AlZrTaO6 (1 0 0) surface (space group No. 102), 7.0 Å film by MACE-MPA-0 (machine-learned potential) -> surface energy 1.01 J m⁻²